Calculated properties

Compound, Symmetry, Case, Method, Remark, Result
theta-Al2O3, -, "v_O-v_Al associate, charge -2, spin 1/2, on the Al site with 4 O at a mean 1.77 Å and the O site with 3 Al at a mean 1.83 Å, about Cs symmetry, nucleus: O with 4 Al at 1.80 to 2.06 Å, 1.93 Å from the atom with the most spin, mean of 2 alike", hybrid DFT (HSE06), -, ¹⁷O hyperfine coupling (Axx + Ayy + Azz)/3 -35.4 MHz; ¹⁷O axial hyperfine parameter b with A∥ = a + 2b -4.22 MHz; electric quadrupole interaction constant eQV_zz/h of O-17 -0.92 MHz; nuclear quadrupole coupling asymmetry η 0.51; spin density integrated over the atom's Voronoi cell 0.042 electrons; PAW-sphere s spin population of the atom 0.004 electrons
monoclinic HfO2, -, "H_i-Mg_Hf associate, charge 0, spin 1/2, about C1 symmetry, nucleus: O with 3 Hf at 2.08 to 2.15 Å and 1 O at 2.34 Å, 2.34 Å from the atom with the most spin", r2SCAN on HSE06 geometries, this charge is never the stable one; in a test radical the isotropic part was over 25% off the all-electron value, ¹⁷O hyperfine coupling (Axx + Ayy + Azz)/3 -50.6 MHz; ¹⁷O axial hyperfine parameter b with A∥ = a + 2b -41.5 MHz
alpha-quartz GeO2, "P3121, No. 152", "v_Ge center, charge -1, spin 1/2, about C1 symmetry, nucleus: O with 2 Ge at 1.74 to 1.75 Å, 2.87 Å from the atom with the most spin", hybrid DFT (HSE06), this charge is never the stable one, ¹⁷O hyperfine coupling (Axx + Ayy + Azz)/3 -10.9 MHz; ¹⁷O axial hyperfine parameter b with A∥ = a + 2b -2.92 MHz; electric quadrupole interaction constant eQV_zz/h of O-17 -7.65 MHz; nuclear quadrupole coupling asymmetry η 0.60; spin density integrated over the atom's Voronoi cell 0.016 electrons; PAW-sphere s spin population of the atom 0.001 electrons
HfZrO4, Pc, "interstitial H, polar orthorhombic phase, Hf and Zr in alternate (001) planes, charge 0, spin 1/2, about C1 symmetry, nucleus: O with 2 Zr at 2.12 to 2.29 Å and 2 Hf at 2.13 to 2.20 Å, 2.29 Å from the atom with the most spin", PBEsol on HSE06 geometries, this charge is never the stable one, ¹⁷O hyperfine coupling (Axx + Ayy + Azz)/3 -3.77 MHz; ¹⁷O axial hyperfine parameter b with A∥ = a + 2b -2.77 MHz; electric quadrupole interaction constant eQV_zz/h of O-17 -1.27 MHz; spin density integrated over the atom's Voronoi cell 0.028 electrons